DFT results

When a Ga atom (bonded to 4 O at 1.79 to 1.96 Å) in InGaZnO<sub>4</sub> in the amorphous phase (defect-free, quenched sample 4) is calculated with r2SCAN with semicore states (remark: such values missed their lab check; a learned potential made the glass), the ⁷¹Ga NMR quadrupolar coupling parameter C_Q is 28.1 MHz.
When (cyclopentadienyl)tris(dimethylamido)hafnium adsorbed on a full inhibitor layer of benzaldehyde (bound by benzaldehyde → C7H5O* + ½ H2; 2.5 per nm²) on bare Ru(0001) slab (1.57 nm² cell) is calculated with r2SCAN+rVV10 (remark: not checked against measurements), the non-dissociative adsorption energy (negative if bound) is -1.02 eV.